DFT results

## CsKSe₃ (Cm)
PBEsol results
average distance between Cs and its 7 nearest neighbours: 3.524 Å